Computed values

| Crystal | Symmetry | Case | Functional | Lowest optical phonon frequency at Γ (imaginary shown as negative) [cm-1] |
|---|---|---|---|---|
| CdMgSSe | P3m1, #156 | ε_biax = +2.4% in the (10-10) plane | DFT (PBE) | 59.60 |